{"compound": "hydroxylated monoclinic HfO2(001), with 7.6 bridging OH per nm²", "system": "surface Hf atom (bonded to 6 O, and to C of the adsorbate; 1.2 Å below the adsorbate-free surface's top heavy atom) beside intact adsorbed HfCp(NMe2)3, coverage 0.95 per nm²", "method": "HSE06 ΔSCF on r2SCAN+rVV10 geometries", "remark": "its lab check passed, but had no case like this; partly dissociated, with a bond stretched by over 18%; at best metastable, as a reacted form is lower; less sure for a transition metal in a compound", "Hf 4f7/2 CLS relative to the substrate component [eV]": -0.30}